Computed values

## In₂S (Cmcm), (001) biaxial strain, ε = -1.5%
r²SCAN results
remark: doubtful
strain-induced change in total energy: 4.928 meV/atom

## ordered Sn₀.₅Ge₀.₅S₂ (I4̄), (100) biaxial strain, ε = +4.5%
GGA-PBEsol results
strain-induced change in total energy: 12.83 meV/atom
mean in-plane normal stress in the tension-positive convention: 1.671 GPa

## NbO₆ScSr₂ (C2/m), under +3.6% shear between [001] and [010]
r²SCAN results
strain-induced change in total energy: 2.347 meV/atom
τ_shear: 1.949 GPa

## Al₂Mg₂SeTe₄ (P3̄m1), +1% strain applied along the [11̄00] axis
HSE06+D3 results
remark: doubtful: the cell may not be fully relaxed
strain-induced change in total energy: 0.833 meV/atom
longitudinal stress in uniaxial tension (+) or compression (−): 0.587 GPa

## AlB₇N₈ (P3m1), (0001) biaxial strain, ε = +0.5%
r²SCAN results
strain-induced change in total energy: 0.781 meV/atom
mean in-plane normal stress in the tension-positive convention: 4.532 GPa

## CdZn3Se4 (R3m), -1.2% biaxial strain in the (11-20) plane
Stillinger-Weber (force field) results
strain-induced change in total energy: 2.435 meV/atom
mean in-plane normal stress in the tension-positive convention: -1.373 GPa

## Ta2W2MoN5 (P3m1), +2.4% uniaxial strain along [0001], other dimensions held
PET-OMat-S (machine-learned potential) results
strain-induced change in total energy: 10.53 meV/atom
longitudinal stress in uniaxial tension (+) or compression (−): 12.75 GPa

## MgTe (R3m), +0.5% biaxial strain in the (0001) plane
mBEEF results
strain-induced change in total energy: 0.376 meV/atom
mean in-plane normal stress in the tension-positive convention: 0.363 GPa

## As₂B₃Sb (I4̄m2), under +6.75% shear between [001] and [110]
GGA-PBEsol results
strain-induced change in total energy: 27.16 meV/atom
τ_shear: 8.597 GPa

## Br₆In₂NaY (R3), under +5.4% shear between [0001] and [112̄0]
LDA results
strain-induced change in total energy: 1.738 meV/atom
τ_shear: 0.330 GPa

## ilmenite-type LiNbO₃, (0001) biaxial strain, ε = -0.5%
PET-OMat-S (machine-learned potential) results
strain-induced change in total energy: 0.521 meV/atom
mean in-plane normal stress in the tension-positive convention: -1.418 GPa

## ordered MgS₀.₅Te₀.₅ (R3m), (0001) biaxial strain, ε = +4.5%
r²SCAN results
strain-induced change in total energy: 27.70 meV/atom
mean in-plane normal stress in the tension-positive convention: 3.393 GPa

## Si2N2O (Cmc21), -4.5% biaxial strain in the (010) plane
PET-OMAD-S (machine-learned potential) results
strain-induced change in total energy: 44.97 meV/atom
mean in-plane normal stress in the tension-positive convention: -13.52 GPa

## wurtzite InP (P63mc), +1% uniaxial strain along [1-100]
Vashishta (force field) results
strain-induced change in total energy: 0.651 meV/atom
longitudinal stress in uniaxial tension (+) or compression (−): 0.806 GPa

## ordered Hf₀.₅Zr₀.₅Mn₂ (F4̄3m), -0.5% strain applied along the [110] axis
PET-OMat-S (machine-learned potential) results
strain-induced change in total energy: 0.104 meV/atom
longitudinal stress in uniaxial tension (+) or compression (−): -0.442 GPa

## zinc-blende GaSb (F-43m), +1% biaxial strain in the (001) plane
GGA-PBEsol results
strain-induced change in total energy: 1.321 meV/atom
mean in-plane normal stress in the tension-positive convention: 0.773 GPa

## I₅In₄Rb (I4/m), (001) biaxial strain, ε = +1.5%
LDA results
strain-induced change in total energy: 2.826 meV/atom
mean in-plane normal stress in the tension-positive convention: 0.751 GPa

## F₈SiSr₂ (C2/m), +2% strain applied along the [001] axis
SevenNet-l3i5 (machine-learned potential) results
strain-induced change in total energy: 1.782 meV/atom
longitudinal stress in uniaxial tension (+) or compression (−): 1.891 GPa

## Sc4PSe3 (Pm-3m), +1% biaxial strain in the (111) plane
PET-OMAD-S (machine-learned potential) results
strain-induced change in total energy: 1.549 meV/atom
mean in-plane normal stress in the tension-positive convention: 1.298 GPa

## ordered Cs₀.₅Rb₀.₅LiZnO₂ (C222), -1% strain applied along the [001] axis
MACE-MPA-0 (machine-learned potential) results
strain-induced change in total energy: 0.449 meV/atom
longitudinal stress in uniaxial tension (+) or compression (−): -0.935 GPa

## wurtzite AlN (P63mc), +1% uniaxial strain along [0001], other dimensions held
SCAN+rVV10 results
strain-induced change in total energy: 1.132 meV/atom
longitudinal stress in uniaxial tension (+) or compression (−): 3.921 GPa

## AsInS (P2₁/m), +1.6% strain applied along the [100] axis
BEEF-vdW results
strain-induced change in total energy: 0.208 meV/atom
longitudinal stress in uniaxial tension (+) or compression (−): 0.213 GPa

## cubic AlAs, under +4.5% shear between [001] and [110]
LDA results
strain-induced change in total energy: 7.660 meV/atom
τ_shear: 2.412 GPa

## ordered Mg₀.₇₅Zn₀.₂₅O (R3̄m), +1.6% strain applied along the [11̄00] axis
r²SCAN results
strain-induced change in total energy: 2.047 meV/atom
longitudinal stress in uniaxial tension (+) or compression (−): 4.531 GPa